First-principles data

reaction Ir(C2H4)2(acac)(g) → Ir(s) + 2 C2H4(g) + 3/2 C2H2(g) + 2 CO(g) + 2 H2(g), acac: acetylacetonate
functional: CCSD(T) with measured sublimation enthalpies
ΔrH(298 K): 4.94 eV